Simulation summary

Calculations on Pd5AgAu12 in C2/m with r2SCAN meta-GGA yield a formation enthalpy of -0.10 eV per atom. Calculations on C6H11N2O4P in C2221 with r2SCAN+rVV10 yield a formation enthalpy of -0.52 eV per atom.